Compound, Space group, Theory, Calculated band gap [eV]
ZrSb2Se5, #12, HSE06+D3, 0.1
ScSCl, #59, r2SCAN+rVV10, 2.3